10^17 cm⁻³ Zn-doped GaAs from growth at 550 °C and anion share 0.3 by HSE (33% exact exchange) with PBEsol spin-orbit shift -> acceptor ionization energy 0.0236 eV
10^18.9 cm⁻³ K-doped SnS from growth at 500 °C and anion share 1 by HSE (33% exact exchange) -> acceptor ionization energy 0.00140 eV
Cu<sub>2</sub>O doped to 10^19.6 cm⁻³ with lithium and grown at 990 °C in 10^0 bar of hydrogen with the anion chemical potential a fraction 0 of the way from the anion-poor to the anion-rich limit by VASP (PBEsol with hybrid band edges) (remark: hydrogen from H2 or its compound with the anion, whichever gives it the lower chemical potential) -> acceptor ionization energy 0.145 eV, common logarithm of the compensating charge per cubic centimetre 19.19, decimal logarithm of the solubility in atoms per cubic centimetre 21.34, supersaturation of the dopant -0.437 eV
4H-SiC grown at T = 2200 °C with anion share 1 and doped with Al to 10^20.28 cm^-3 by HSE06 with charged-cell correction -> acceptor ionization energy 0.213 eV
CuGaSe<sub>2</sub> grown in a hydrogen ambient (10^−2 bar, 350 °C, anion share 1, Cu share 1) with Li at a doping level of 10^18.5 cm⁻³ and given a post-growth anneal at 350 °C by our DFT code (r²SCAN) -> acceptor ionization energy 0.0408 eV, common logarithm of the compensating charge per cubic centimetre 16.64, supersaturation of the dopant -0.379 eV
ZnO doped to 10^18.5 cm⁻³ with lithium and grown at 1300 °C in 10^0 bar of hydrogen with the anion chemical potential a fraction 1 of the way from the anion-poor to the anion-rich limit by VASP (PBEsol with hybrid band edges) (remark: hydrogen from H2 or its compound with the anion, whichever gives it the lower chemical potential) -> acceptor ionization energy 0.400 eV
CuGaO2, doped with 10^20.7 cm⁻³ Zn, grown at 1100 °C with anion share 1 and copper share 0.5 and 10^−2 bar of hydrogen, annealed at 400 °C by VASP (PBEsol with hybrid band edges) (remark: hydrogen from H2 or its compound with the anion, whichever gives it the lower chemical potential) -> acceptor ionization energy 0.452 eV
ZnTe doped to 10^19.3 cm⁻³ with arsenic and grown at 1000 °C in 10^0 bar of hydrogen with the anion chemical potential a fraction 0.2 of the way from the anion-poor to the anion-rich limit by HSE (33% exact exchange) with PBEsol spin-orbit shift -> acceptor ionization energy 0.0481 eV
c-GaN with 10^15.7 cm⁻³ of Mg incorporated during growth (800 °C, anion share 1, 10^0 bar hydrogen) and a subsequent anneal at 800 °C by VASP (PBEsol with hybrid band edges) (remark: hydrogen from H2 or its compound with the anion, whichever gives it the lower chemical potential) -> acceptor ionization energy 0.127 eV
GeO<sub>2</sub> doped to 10^16.3 cm⁻³ with aluminum and grown at 600 °C in 10^0 bar of hydrogen with the anion chemical potential a fraction 1 of the way from the anion-poor to the anion-rich limit by VASP (PBEsol) (remark: hydrogen from H2 or its compound with the anion, whichever gives it the lower chemical potential) -> acceptor ionization energy 0.112 eV
AlN, doped with 10^16 cm⁻³ Mg, grown at 1300 °C with anion share 1 by VASP (PBEsol with hybrid band edges) -> acceptor ionization energy 1.22 eV
crystal of Ga<sub>2</sub>O<sub>3</sub> with magnesium doping of 10^16.7 per cm³, thermally annealed at 700 °C following 1000 °C growth at anion share 1 under hydrogen at 10^−2 bar by HSE with 33% exact exchange (remark: hydrogen from H2 or its compound with the anion, whichever gives it the lower chemical potential) -> acceptor ionization energy 1.25 eV
Ge, doped with 10^20.02 cm⁻³ Ga, grown at 650 °C by HSE (25% exact exchange in Si, 33% in Ge) -> acceptor ionization energy 0.00983 eV
GaAs incorporating 5% GaP and 10^16 zinc atoms per cm³, grown at 700 °C with anion share 0.2 under a hydrogen pressure of 10^−2 bar and subsequently heat-treated at 500 °C by our DFT code (r²SCAN) -> acceptor ionization energy 0.0233 eV, supersaturation of the dopant -1.21 eV
GaAs with 40% AlAs, doped with 10^18.3 cm⁻³ Mg, grown at 850 °C with anion share 0.7 by HSE (33% exact exchange) with PBEsol spin-orbit shift -> acceptor ionization energy 0.0418 eV
GaSb incorporating 40% AlSb and 10^18.2 beryllium atoms per cm³, grown at 400 °C with anion share 0.6 under a hydrogen pressure of 10^−3 bar and subsequently heat-treated at 350 °C by HSE (33% exact exchange) with PBEsol spin-orbit shift -> acceptor ionization energy 0.0184 eV